First-principles data

Q: What does DFT (r2SCAN) give for a Zn atom (bonded to 4 O; 3.89 Å from the defect) at an O vacancy holding two H (charge 0; as two H on metals; the missing O was bonded to 3 In; nearest metals In at 1.9 Å, In at 2.2 Å, In at 2.3 Å, Zn at 2.9 Å and Zn at 3.2 Å) in amorphous In-Ga-Zn oxide (In:Ga:Zn = 4:2:3) (remark: not checked against measurements; a learned potential made the glass; with the core hole its sign may differ)?
A: The initial-state Zn 1s core-level binding energy shift relative to the Zn average in the defect-free film is -0.35 eV and the initial-state Zn 1s core-level shift (CLS) from the same atom's binding energy in the pristine structure is -0.05 eV.